Calculated properties

| Compound | Case | Functional | Remark | d_min(N–C) [Å] | N-C bond length (max) [Å] | d_N-Ta [Å] | Distance from adsorbate N to the bonded surface Ga atom [Å] | Height above the topmost non-hydrogen atom of the adsorbate-free surface [Å] |
|---|---|---|---|---|---|---|---|---|
| am-InGaZnO4 with a surface OH concentration of 6.9 per nm² | N atom (in C12H29N3Ta; bonded to 2 C and Ta, and to Ga of the surface) of the adsorbed product of the step O-H* + Ta(NtBu)(NEt2)3 → O-Ta(NtBu)(NEt2)2* + HNEt2, adsorbed at a surface density of 0.86 × 10¹⁴ per cm² | r2SCAN+rVV10 | one small patch, and a learned potential made the glass; the surface is metastable, as it has a lower form; the product may have lower forms | 1.49 | 1.50 | 2.28 | 1.98 | 0.9 |